Simulation summary

compound; symmetry; system; functional; remark; density of states within about 0.2 eV of the Fermi level [states/eV per atom]
BiSr3O6; R-3; uniaxial strain ∥ [0001]: +1%; GGA-PBEsol; doubtful: the average over energy may be far from the value at the Fermi level itself, and can even change the other way; 1.114